Calculated properties

Crystal, Symmetry, Functional, Remark, Alloy formation enthalpy from the R3m parent compounds BaPtZnIn and BaPtAlIn [meV/atom]
Ba3Pt3AlZn2In3, "Cm, no. 8", SG4, doubtful, -5.461